Computed values

r2SCAN meta-GGA run on uranium germanide (U5Ge4) [P63/mcm] finished: ⟨q_Bader⟩(U) = 1.06 e, ⟨q_Bader⟩(Ge) = -1.32 e
r2SCAN meta-GGA run on intermetallic Tb5Mg24 [I-43m] finished: ⟨q_Bader⟩(Tb) = 0.84 e